First-principles data

| Compound | Symmetry | Case | Functional | Remark | Result |
|---|---|---|---|---|---|
| trigonal AlBNP (11$\bar{2}$0) surface | P3m1, #156 | 9.5 Å film | DFT (PBEsol) | - | calculated E$_g$ (direct) 1.551 eV |
| SnPS3 | - | Ga substituting for Sn in a sheet, 1 in 6 | DFT (PBE) | - | E$_{vac}$ − E$_{VBM}$ 5.03 eV |
| tetragonal Ca$_4$In$_2$N | I4$_1$/amd, #141 | substitutional carbon impurity at the nitrogen site, 1 in 4 | DFT (PBEsol) | - | substitution energy E$_{sub}$ 3.59 eV |
| monoclinic TiW$_4$ (100) surface | C2/m, #12 | 12.8 Å film | DFT (PBEsol) | - | average nearest-neighbor distance ⟨d$_{NN}$⟩ 2.616 Å; film thickness t from the outermost nuclear positions 11.18 Å; closest atom–atom distance 2.513 Å |
| Mo$_3$Se$_2$S$_4$ | - | 2D sheet | PET-MAD-S 1.6 (machine-learned potential) | - | formation enthalpy -0.91 eV atom⁻¹ |
| trigonal Si$_2$CGe (11$\bar{2}$0) surface | P3m1, #156 | 5.1 Å film | DFT (PBEsol) | - | E$_{vac}$ − E$_F$ 4.98 eV |
| orthorhombic silicon monophosphide | - | 2D sheet, 1 layer | PBE+D3(BJ) | - | formation enthalpy -0.08 eV atom⁻¹ |
| NbWS2Te2 | P3m1 | - | PBE+D3(BJ) | doubtful | density of states within about 0.4 eV of the Fermi energy 0.460 states/eV per atom |